First-principles data

| Compound | Case | Method | Result |
|---|---|---|---|
| gaseous SiF2 | - | PBE0-D3(BJ) | dipole moment μ 1.12 D; energy of the highest occupied molecular orbital -8.38 eV; computed HOMO–LUMO gap 6.16 eV; ZPVE 12.2 kJ/mol; S° at T = 298 K 257 J/(mol K); ω of the strongest IR band (harmonic) 860 cm⁻¹ |
| an isolated pair of neutral Cr and Re atoms | lowest electronic state found, positive if the Re end is positive | scalar-relativistic r²SCAN | dipole moment μ at an interatomic distance of 0.7 Å -1.52 D; dipole moment μ at an interatomic distance of 0.8 Å -1.69 D; dipole moment μ at an interatomic distance of 0.9 Å -1.67 D; dipole moment μ at an interatomic distance of 1 Å -1.75 D; dipole moment μ at an interatomic distance of 1.1 Å -1.77 D; dipole moment μ at an interatomic distance of 1.2 Å -1.67 D |
| an isolated pair of neutral Be and As atoms | lowest electronic state found, positive if the As end is positive | scalar-relativistic r²SCAN | dipole moment μ at an interatomic distance of 0.35 Å 3.88 D; dipole moment μ at an interatomic distance of 0.4 Å 3.38 D; dipole moment μ at an interatomic distance of 0.45 Å 2.02 D; dipole moment μ at an interatomic distance of 0.5 Å 1.19 D; dipole moment μ at an interatomic distance of 0.6 Å 0.85 D; dipole moment μ at an interatomic distance of 0.7 Å 0.87 D |
| gaseous MoO2Br | name: bromodioxomolybdenum | ωB97M-V without VV10//ωB97X-D3(BJ) | permanent dipole moment 1.99 D |
| pair of neutral Li and Ar atoms in vacuum | lowest state identified, negative values mean the argon end is negative | scalar-relativistic r²SCAN | dipole moment μ at an interatomic distance of 2 Å 3.64 D; dipole moment μ at an interatomic distance of 2.2 Å 3.37 D; dipole moment μ at an interatomic distance of 2.4 Å 2.98 D; dipole moment μ at an interatomic distance of 2.6 Å 2.54 D; dipole moment μ at an interatomic distance of 2.8 Å 2.05 D; dipole moment μ at an interatomic distance of 3 Å 1.59 D |
| gaseous TaH(CH3)2Cl2 | - | ωB97X-D3(BJ) | total dipole moment 1.78 D |
| pair of neutral Li and Pt atoms in vacuum | lowest state identified, negative values mean the platinum end is negative | scalar-relativistic r²SCAN | dipole moment μ at an interatomic distance of 1.5 Å -2.97 D; dipole moment μ at an interatomic distance of 1.6 Å -3.86 D; dipole moment μ at an interatomic distance of 1.8 Å -4.21 D |
| gaseous SiH3Cl | - | PBE0-D3(BJ) | total dipole moment 1.29 D; HOMO level -9.04 eV; computed HOMO-LUMO gap 8.58 eV; zero-point vibrational energy 68.4 kJ/mol; standard-state entropy at 298 K 251 J/(mol K) |
| gaseous LaCl2(NMe2) | name: dichloro(dimethylamido)lanthanum | ωB97M-V without VV10//ωB97X-D3(BJ) | permanent dipole moment 3.32 D |
| pair of neutral Te and Os atoms in vacuum | lowest state identified, negative values mean the osmium end is negative | scalar-relativistic r²SCAN | dipole moment μ at an interatomic distance of 1.5 Å -0.68 D; dipole moment μ at an interatomic distance of 1.6 Å -0.54 D; dipole moment μ at an interatomic distance of 1.8 Å 0.30 D; dipole moment μ at an interatomic distance of 2 Å 0.48 D; dipole moment μ at an interatomic distance of 2.2 Å 1.78 D |
| gaseous PH2(OH) | - | PBE0-D3(BJ) | dipole moment μ 0.69 D; energy of the highest occupied molecular orbital -7.36 eV; computed HOMO–LUMO gap 6.64 eV; ZPVE 82.9 kJ/mol; S° at T = 298 K 251 J/(mol K); ω of the strongest IR band (harmonic) 2373 cm⁻¹ |
| pair of neutral K and As atoms in vacuum | lowest state identified, negative values mean the arsenic end is negative | scalar-relativistic r²SCAN | dipole moment μ at an interatomic distance of 0.2 Å -0.15 D; dipole moment μ at an interatomic distance of 0.25 Å -0.55 D; dipole moment μ at an interatomic distance of 0.3 Å -2.62 D; dipole moment μ at an interatomic distance of 0.35 Å -3.79 D; dipole moment μ at an interatomic distance of 0.4 Å -4.52 D; dipole moment μ at an interatomic distance of 0.45 Å -5.55 D |
| gaseous Sc(iPr-guan)3 | from the crystal with space group P-1, 2 formula units per primitive cell | rev-vdW-DF2 | permanent dipole moment 0.01 D; lowest vibrational frequency in the harmonic approximation 36 cm⁻¹; d<sub>avg</sub>(Sc–N) 2.230 Å |
| gaseous SiF2(CH3)2 | - | PBE0-D3(BJ) | total dipole moment 2.39 D; HOMO level -8.99 eV; computed HOMO-LUMO gap 8.68 eV; zero-point vibrational energy 209.3 kJ/mol; standard-state entropy at 298 K 337 J/(mol K) |
| gaseous Ti(N(CH3)2)4 | - | PBE0-D3(BJ) | total dipole moment 0.01 D; HOMO level -5.79 eV; computed HOMO-LUMO gap 5.35 eV; zero-point vibrational energy 855.4 kJ/mol; standard-state entropy at 298 K 607 J/(mol K) |
| pair of neutral Zr and Pd atoms in vacuum | lowest state identified, negative values mean the palladium end is negative | scalar-relativistic r²SCAN | dipole moment μ at an interatomic distance of 0.7 Å -3.66 D; dipole moment μ at an interatomic distance of 0.8 Å -4.37 D; dipole moment μ at an interatomic distance of 0.9 Å -4.67 D; dipole moment μ at an interatomic distance of 1 Å -4.93 D; dipole moment μ at an interatomic distance of 1.1 Å -4.94 D; dipole moment μ at an interatomic distance of 1.2 Å -4.55 D |
| pair of neutral Na and Y atoms in vacuum | lowest state identified, negative values mean the yttrium end is negative | scalar-relativistic r²SCAN | dipole moment μ at an interatomic distance of 1.8 Å -0.33 D; dipole moment μ at an interatomic distance of 2 Å -0.82 D; dipole moment μ at an interatomic distance of 2.2 Å -1.25 D; dipole moment μ at an interatomic distance of 2.4 Å -1.59 D; dipole moment μ at an interatomic distance of 2.6 Å -1.92 D; dipole moment μ at an interatomic distance of 2.8 Å -2.24 D |
| gaseous Si(OiPr)4 | - | PBE0-D3(BJ) | dipole moment μ 0.00 D; energy of the highest occupied molecular orbital -7.96 eV; computed HOMO–LUMO gap 7.76 eV; ZPVE 1042.8 kJ/mol; S° at T = 298 K 653 J/(mol K); ω of the strongest IR band (harmonic) 1084 cm⁻¹ |
| gaseous GeH2(NH2)2 | name: diaminogermane | ωB97M-V without VV10//ωB97X-D3(BJ) | permanent dipole moment 0.65 D |
| gaseous HfMe | name: methylhafnium | ωB97M-V without VV10//ωB97X-D3(BJ) | permanent dipole moment 0.66 D |
| gaseous Ta(NEt)(NEt2)3 | - | PBE0-D3(BJ) | dipole moment μ 1.48 D; energy of the highest occupied molecular orbital -5.64 eV; computed HOMO–LUMO gap 5.39 eV; ZPVE 1277.8 kJ/mol; S° at T = 298 K 752 J/(mol K); ω of the strongest IR band (harmonic) 3120 cm⁻¹ |
| gaseous Ga2(NMe2)4(Me)2 | from the crystal with space group P21/c, 4 formula units per primitive cell, an ordered model of a disordered crystal | rev-vdW-DF2 | permanent dipole moment 0.35 D; lowest vibrational frequency in the harmonic approximation 25 cm⁻¹; d<sub>avg</sub>(Ga–N) 1.988 Å; d<sub>avg</sub>(Ga–C) 1.973 Å |
| gaseous AsHF | name: fluorohydridoarsenic | ωB97M-V without VV10//ωB97X-D3(BJ) | permanent dipole moment 1.91 D |
| pair of neutral Ne and Br atoms in vacuum | lowest state identified, negative values mean the bromine end is negative | scalar-relativistic r²SCAN | dipole moment μ at an interatomic distance of 0.45 Å 0.46 D; dipole moment μ at an interatomic distance of 0.5 Å -0.49 D; dipole moment μ at an interatomic distance of 0.6 Å -0.16 D; dipole moment μ at an interatomic distance of 0.7 Å 0.00 D; dipole moment μ at an interatomic distance of 0.8 Å -0.30 D; dipole moment μ at an interatomic distance of 0.9 Å -0.64 D |
| gaseous MgCp(NEtMe) | - | PBE0-D3(BJ) | dipole moment μ 0.94 D; energy of the highest occupied molecular orbital -5.12 eV; computed HOMO–LUMO gap 4.74 eV; ZPVE 506.0 kJ/mol; S° at T = 298 K 450 J/(mol K); ω of the strongest IR band (harmonic) 803 cm⁻¹ |
| gaseous BeEt2 | - | PBE0-D3(BJ) | dipole moment μ 0.23 D; energy of the highest occupied molecular orbital -7.34 eV; computed HOMO–LUMO gap 7.00 eV; ZPVE 341.6 kJ/mol; S° at T = 298 K 355 J/(mol K); ω of the strongest IR band (harmonic) 3031 cm⁻¹ |
| gaseous [ZrI4]2 | - | PBE0-D3(BJ) | dipole moment μ 1.20 D; energy of the highest occupied molecular orbital -7.48 eV; computed HOMO–LUMO gap 3.68 eV; ZPVE 15.6 kJ/mol; S° at T = 298 K 680 J/(mol K); ω of the strongest IR band (harmonic) 242 cm⁻¹ |
| pair of neutral Cl and Ba atoms in vacuum | lowest state identified, negative values mean the barium end is negative | scalar-relativistic r²SCAN | dipole moment μ at an interatomic distance of 2 Å 1.35 D; dipole moment μ at an interatomic distance of 2.2 Å 2.26 D |
| gaseous SiH2Cl | name: chlorosilyl radical | ωB97M-V without VV10//ωB97X-D3(BJ) | permanent dipole moment 1.15 D |
| gaseous TiBr3 | - | PBE0-D3(BJ) | dipole moment μ 0.00 D; energy of the highest occupied molecular orbital -7.65 eV; computed HOMO–LUMO gap 4.44 eV; ZPVE 7.3 kJ/mol; S° at T = 298 K 362 J/(mol K); ω of the strongest IR band (harmonic) 400 cm⁻¹ |
| gaseous Ge(iPr-amd)2 | iPr-amd: N,N'-diisopropylacetamidinato | PBE0-D3(BJ) | dipole moment μ 1.76 D; energy of the highest occupied molecular orbital -5.42 eV; computed HOMO–LUMO gap 5.15 eV; ZPVE 1285.3 kJ/mol; S° at T = 298 K 729 J/(mol K); ω of the strongest IR band (harmonic) 1607 cm⁻¹ |
| gaseous Ba(OAc)2 | - | PBE0-D3(BJ) | dipole moment μ 0.14 D; energy of the highest occupied molecular orbital -7.33 eV; computed HOMO–LUMO gap 6.39 eV; ZPVE 264.0 kJ/mol; S° at T = 298 K 484 J/(mol K); ω of the strongest IR band (harmonic) 1587 cm⁻¹ |